[r²SCAN] a-InGaZnO4 model prepared by cooling at 3 K/ps, O atom (neighbours Zn at 1.91 Å (which has 3 O), Zn at 2.06 Å (4 O), In at 2.11 Å (6 O), In at 2.17 Å (6 O); 3.09 Å from the defect) at an O vacancy with one H 2.8 Å away (charge 0; as H on metal; the missing O was bonded to 1 Ga and 3 Zn; the metals nearest to the vacant site are Zn at 1.9 Å, In at 2.2 Å, Zn at 2.6 Å, Zn at 2.7 Å and Zn at 3.1 Å) (remark: a learned potential made the glass; it may ionize in a larger cell; this form is never the stable one in HSE06): net s spin on the atom (in its PAW sphere) = 0.005 electrons, net p spin on the atom (in its PAW sphere) = 0.034 electrons